compound  symmetry  case  functional  result
K2Li2HfSe4  C2/m  -  DFT-HSE06  lattice constant a 14.98 Å; lattice constant b 4.033 Å; lattice constant c 7.737 Å; density 4.442 g/cm³; mean distance to the nearest neighbour 2.689 Å; β of the conventional cell 110.3 °
Co₄Pd₃(110) slab  Immm, No. 71  thickness t = 10.5 Å  MACE-MPA-0 (machine-learned potential)  surface energy 1.6 J/m2
TlSe-type InGaTe₂  -  point defect Ge_Ga, 1/8 substitution  DFT-HSE06  calculated gap between filled and empty levels 0.000 eV
K2NaCrF6  Fm-3m  (110) surface, 5.8 Å film  DFT (LDA)  net magnetic moment 0.3 μB/atom
Sc2Pt2Ga3Al  Cm  (010) surface, 6.3 Å film  DFT-HSE06  work function 4.4 eV
BeHfSi(11-20) slab  P6₃/mmc, No. 194  thickness t = 5.5 Å  GAM  work function 4.4 eV
TiPtS₄  P-3m1, No. 164  point defect Ti_Pt⁰, 36-atom supercell  r2SCAN+D3(BJ)  mean outward shift of the defect site's first shell of neighbours 0.060 Å; largest shift of a host atom 0.165 Å
G-phase MnAl₁₂  -  -  PBEsol+DMFT  largest lasting moment of a d shell in the paramagnet 0.230 μB; largest instantaneous moment of a d shell 1.953 μB